Computed values

Within PBEsol, a tin-on-aluminum substitution (Sn$_\text{Al}$) (next to 3 Ni and 3 Pd) in Zr$_{2}$PdNi$_{3}$Al$_{2}$ in P3m1 (1 of 8 replaced) is found to have a D(E) averaged from about 0.4 eV below to about 0.4 eV above E$_{F}$ of 0.612 states/eV per atom.
Within vdW-DF-cx, Cl substituting for O (site 1 of 2) in Mn2FeMoO6 in R3 (1 in 24) (remark: doubtful) is found to have a D(E) averaged from about 0.4 eV below to about 0.4 eV above E$_{F}$ of 0.589 states/eV per atom, a DOS spin polarization near E$_{F}$ of -36.42 %, a M$_{tot}$ per cell of 40.35 μB and a highest spin magnetic moment among all atomic sites of 3.893 μB.
Within OFR2, GeSi$_{3}$C in Cm is found to have a D(E) averaged from about 0.4 eV below to about 0.4 eV above E$_{F}$ of 0.101 states/eV per atom.
A neutral interstitial oxygen atom (O$_\text{i}$) in TaNb$_{2}$Rh$_{3}$ in P4/mmm (24-atom supercell) was studied in r2SCAN, where its D(E) averaged from about 0.4 eV below to about 0.4 eV above E$_{F}$ equals 0.701 states/eV per atom.
Within HSEsol, a neutral H interstitial in Ni4CuIn in F-43m (24-atom cell) (remark: not the ground state; doubtful) is found to have a D(E) averaged from about 0.4 eV below to about 0.4 eV above E$_{F}$ of 0.586 states/eV per atom.
Within r²SCAN+SOC, Au$_{2}$Cu$_{3}$ in R-3m is found to have a D(E) averaged from about 0.4 eV below to about 0.4 eV above E$_{F}$ of 0.291 states/eV per atom.
Ge$_{4}$Si$_{9}$C in Cm was studied in PBEsol, where its D(E) averaged from about 0.4 eV below to about 0.4 eV above E$_{F}$ equals 0.081 states/eV per atom.
A neutral barium-on-strontium antisite defect (Ba$_\text{Sr}$) in Ba$_{2}$SrCa in F-43m (32-atom supercell) was studied in optB88-vdW, where its D(E) averaged from about 0.4 eV below to about 0.4 eV above E$_{F}$ equals 1.484 states/eV per atom.